Calculated properties

compound & case & method & remark & ¹⁷O C_Q [MHz] \\
\hline
melt-quenched amorphous InGaZnO$_4$ (quench rate 3 K/ps) & O atom (bonded to 3 In and 1 Ga; 3.27 Å from the defect) at an O vacancy with one H 2.3 Å away (charge -1; as H on metal; the missing O was bonded to 2 In and 1 Ga; the metals nearest to the vacant site are Ga at 1.4 Å, In at 1.8 Å, In at 2.2 Å, Ga at 3.3 Å and Zn at 3.5 Å) & LAK on r²SCAN geometries & such values missed their lab check; a learned potential made the glass; metals trap two of the electrons, and in HSE06 such forms are almost never as stable as charge +1 & 3.58 \\